## HfO2:Al,Nb (3.12 and 3.12 cat%, respectively) in the monoclinic P21/c phase, zero pressure, one Hf30AlNbO64 SQS
r2SCAN+rVV10 results
remark: not checked against measurements
bulk modulus (Voigt–Reuss–Hill average): 196 GPa
VRH shear modulus: 101 GPa

## BiPdSe in P213, r2SCAN structure
LAK results
areal ballistic conductance for transport normal to the (001) plane: 0.254 ×10¹⁵ S/m²
areal ballistic conductance for transport normal to the (110) plane: 0.243 ×10¹⁵ S/m²
areal ballistic conductance for transport normal to the (111) plane: 0.244 ×10¹⁵ S/m²

## near-interface Ge dangling-bond defect backed by one Ge and two Si at SiO2 on relaxed Si0.5Ge0.5(001), in the Si0.5Ge0.5, 0.5 Å away from interface 2
HSE06 results
remark: one site in one model; one charge is only metastable; this method failed its lab check on Si and SiC
trap energy ET − EV for the +1/0 transition, with respect to the Si0.5Ge0.5 valence band: -0.48 eV
energy from the +1/0 defect transition level up to the Si0.5Ge0.5 CBM: 1.41 eV
thermodynamic charge-state transition energy (+1/0) measured from the valence band top of amorphous SiO2: 3.78 eV
E_CBM(a-SiO2) − ε(+1/0): 3.69 eV

## KNb4O6 in P4/mmm, r2SCAN structure
r2SCAN + Boltzmann transport with a constant mean free path results
remark: this method missed its lab check
apparent carrier concentration from the magnitude of the mean Hall coefficient at 295 K: 3.52 ×10²² cm⁻³
Hall mobility per nm of mean free path at 295 K: 0.889 cm²/Vs